RPBE on r2SCAN geometries predicts that amorphous TaN with one Ta atom replaced by Rh (mean of the per-site values) (remark: not checked against measurements; a learned potential made the glass; only 1 site gave a value; sites were chosen for an easy hop of the host's atom) has an excess activation energy of vacancy-mediated hopping over Ta's own (hop barrier difference less vacancy binding) of -1.07 eV.